ordered W0.5Mo0.5S1.25Te0.75 (space group No. 6), neutral tungsten-on-molybdenum antisite defect (next to 4 S and 2 Te), 24-atom cell, μi = μi(pure element)
functional: r2SCAN+rVV10
formation energy: 0.39 eV